Calculated properties

At the DFT (r2SCAN) level, Y5ScZn6 (space group Cmmm) shows a states at the Fermi level of 0.88 per eV per atom. At the r2SCAN shifted to the HSE06 gap level, V2ThHgO8 (space group I-4m2, #119) shows a refractive index at 589 nm (across c) of 2.15 and a refractive index at 589 nm (along c) of 2.29.